| crystal | symmetry | system | theory | remark | result | lab value |
|---|---|---|---|---|---|---|
| orthorhombic IrNiGe₂ | Pmn2₁ | - | DFT-PBE | - | DOS near E_F (about ±0.2 eV) 0.195 states/eV per atom | - |
| trigonal Cd₅ZnS₃Se₃ | P3m1 | antimony-for-sulfur substitution (next to 4 Cd), 1/9 substitution | PBE+D3(BJ) | doubtful: it includes the strain energy of another functional's geometry | substitution energy 2.65 eV | - |
| tetragonal MnCo | P4/mmm | - | DFT-PBE | - | mean atomic volume 10.5 Å³/atom | - |
| orthorhombic In₃PAsSb | Imm2 | - | PET-OMAD-S+D3(BJ) (machine-learned potential) | - | formation energy -0.06 eV atom⁻¹ | - |
| tetragonal NaLuO₂ | I4₁/amd | - | PW91 | - | theoretical direct gap E_g,dir 3.928 eV | - |
| wurtzite beryllium monoxide | P6₃mc | (112̄0)-oriented surface, film 13.5 angstroms in thickness | DFT-PBE | - | VBM depth below vacuum 7.13 eV | - |
| tetragonal TiNbRu₂ | P4/mmm | (110)-oriented surface, film 6.6 angstroms in thickness | DFT (LDA) | - | WF 4.43 eV | - |
| 4H-carborundum | P6₃mc | - | r2SCAN+rVV10 | doubtful: it includes the strain energy of another functional's geometry | formation energy -0.36 eV atom⁻¹ | formation enthalpy -66.6 kJ/mol, or -0.345 eV/atom (4H) |